Calculated properties

calcium gold bismuth antimonide CaAu2BiSb (#11) by r2SCAN+rVV10 => average QTAIM atomic volume of Ca 15.0 Å³, average QTAIM atomic volume of Au 27.1 Å³, average QTAIM atomic volume of Bi 31.4 Å³, average QTAIM atomic volume of Sb 28.0 Å³
Ta6MgC3S6 (#12) by r2SCAN meta-GGA => average QTAIM atomic volume of Mg 5.6 Å³, average QTAIM atomic volume of Ta 11.6 Å³, average QTAIM atomic volume of C 11.8 Å³, average QTAIM atomic volume of S 24.0 Å³
C12H11N5O2S (#7) by r2SCAN+rVV10 => average QTAIM atomic volume of C 10.0 Å³, average QTAIM atomic volume of H 4.9 Å³, average QTAIM atomic volume of O 16.9 Å³, average QTAIM atomic volume of N 12.3 Å³, average QTAIM atomic volume of S 30.2 Å³
Ta6MnRu (I4/mmm) by r2SCAN meta-GGA => average QTAIM atomic volume of Ta 16.4 Å³, average QTAIM atomic volume of Mn 14.2 Å³, average QTAIM atomic volume of Ru 19.4 Å³
intermetallic IrPd5Al6 (#71) by r2SCAN meta-GGA => average QTAIM atomic volume of Ir 27.0 Å³, average QTAIM atomic volume of Pd 21.2 Å³, average QTAIM atomic volume of Al 6.0 Å³
Mg4NiPt5 (P4/mmm) by r2SCAN meta-GGA => average QTAIM atomic volume of Mg 5.1 Å³, average QTAIM atomic volume of Ni 9.9 Å³, average QTAIM atomic volume of Pt 23.9 Å³
intermetallic La5Ir2 (#15) by r2SCAN meta-GGA => average QTAIM atomic volume of La 29.0 Å³, average QTAIM atomic volume of Ir 34.8 Å³
PdSCl2 (#2) by r2SCAN+rVV10 => average QTAIM atomic volume of Pd 17.3 Å³, average QTAIM atomic volume of S 18.7 Å³, average QTAIM atomic volume of Cl 26.5 Å³
intermetallic Pd6Cu2Ag (#187) by r2SCAN meta-GGA => average QTAIM atomic volume of Pd 15.6 Å³, average QTAIM atomic volume of Cu 11.6 Å³, average QTAIM atomic volume of Ag 15.0 Å³
Cs3PaPu3Se8 (R-3m) by r2SCAN+rVV10 => average QTAIM atomic volume of Cs 38.6 Å³, average QTAIM atomic volume of Pa 21.4 Å³, average QTAIM atomic volume of Pu 22.0 Å³, average QTAIM atomic volume of Se 38.2 Å³
ScPd3In2 (P4/mmm) by r2SCAN meta-GGA => average QTAIM atomic volume of Sc 10.4 Å³, average QTAIM atomic volume of Pd 20.4 Å³, average QTAIM atomic volume of In 17.1 Å³
intermetallic Sc3Cu2In3 (#189) by r2SCAN meta-GGA => average QTAIM atomic volume of Sc 12.0 Å³, average QTAIM atomic volume of Cu 20.6 Å³, average QTAIM atomic volume of In 26.8 Å³
intermetallic La3Ag9Al2 (#71) by r2SCAN meta-GGA => average QTAIM atomic volume of La 23.3 Å³, average QTAIM atomic volume of Ag 22.7 Å³, average QTAIM atomic volume of Al 15.3 Å³
Co5GaAl4 (P4/mmm) by r2SCAN meta-GGA => average QTAIM atomic volume of Co 16.6 Å³, average QTAIM atomic volume of Ga 11.4 Å³, average QTAIM atomic volume of Al 5.0 Å³
barium rhodium fluoride BaRh2F12 (#2) by r2SCAN+rVV10 => average QTAIM atomic volume of Ba 22.5 Å³, average QTAIM atomic volume of Rh 9.5 Å³, average QTAIM atomic volume of F 13.2 Å³
Sr2AlIrO6 (Fm-3m) by r2SCAN meta-GGA => average QTAIM atomic volume of Sr 15.0 Å³, average QTAIM atomic volume of Al 3.1 Å³, average QTAIM atomic volume of Ir 10.8 Å³, average QTAIM atomic volume of O 11.8 Å³
ScMg2Pd2Ga (Pmc21) by r2SCAN meta-GGA => average QTAIM atomic volume of Sc 11.6 Å³, average QTAIM atomic volume of Mg 6.9 Å³, average QTAIM atomic volume of Pd 32.0 Å³, average QTAIM atomic volume of Ga 18.5 Å³
calcium palladium phosphide CaPd5P2 (#71) by r2SCAN meta-GGA => average QTAIM atomic volume of Ca 13.5 Å³, average QTAIM atomic volume of Pd 17.5 Å³, average QTAIM atomic volume of P 15.2 Å³
calcium platinum nitride Ca2PtN2 (#139) by r2SCAN meta-GGA => average QTAIM atomic volume of Ca 12.3 Å³, average QTAIM atomic volume of Pt 24.3 Å³, average QTAIM atomic volume of N 15.7 Å³
cesium silver lanthanum iodide Cs2AgLaI6 (#164) by r2SCAN+rVV10 => average QTAIM atomic volume of Cs 43.4 Å³, average QTAIM atomic volume of Ag 20.4 Å³, average QTAIM atomic volume of La 22.0 Å³, average QTAIM atomic volume of I 51.2 Å³
cerium silver germanide CeAgGe (#186) by r2SCAN meta-GGA => average QTAIM atomic volume of Ce 21.8 Å³, average QTAIM atomic volume of Ag 22.5 Å³, average QTAIM atomic volume of Ge 25.1 Å³
Sc4PSe3 (#139) by r2SCAN meta-GGA => average QTAIM atomic volume of Sc 11.2 Å³, average QTAIM atomic volume of P 28.6 Å³, average QTAIM atomic volume of Se 28.8 Å³
palladium indium gallium oxide PdIn6Ga2O8 (#225) by r2SCAN meta-GGA => average QTAIM atomic volume of Pd 22.1 Å³, average QTAIM atomic volume of In 16.8 Å³, average QTAIM atomic volume of Ga 9.0 Å³, average QTAIM atomic volume of O 13.7 Å³
rubidium thallium mercury chloride Rb3Tl3HgCl8 (#166) by r2SCAN+rVV10 => average QTAIM atomic volume of Rb 27.9 Å³, average QTAIM atomic volume of Tl 32.9 Å³, average QTAIM atomic volume of Hg 20.2 Å³, average QTAIM atomic volume of Cl 33.7 Å³